Computed values

With CCSD(T) with measured sublimation enthalpies, we obtain for the reaction MoF6(g) + 3/4 Si2Cl6(g) + 9/4 H2(g) → Mo(s) + 3/2 SiF4(g) + 9/2 HCl(g) a reaction enthalpy at 298 K of -5.84 eV.